Computed values

1. one substitutional titanium atom on the molybdenum sublattice 1.7 Å below the hexagonal MoSi2(10-11) surface terminated by silicon: RPBE on rescaled rev-vdW-DF2 geometries (remark: the same calculation in rev-vdW-DF2 missed its lab check on pure metals) substitution energy (Ti taken from solid Ti, Mo returned to solid Mo) -0.42 eV, segregation energy (from the like site 4.6 Å deep, negative if this site is favored) -0.20 eV